Calculated properties

1. SnGe3S4 (Pm, no. 6): PBE (remark: doubtful) average electron effective mass 0.25 m₀
2. CaCd3Zn2O6 (P3m1, no. 156): MACE-MPA-0 (machine-learned potential) (remark: without LO-TO splitting) highest phonon wavenumber at q = 0 (without LO–TO splitting) 517 cm⁻¹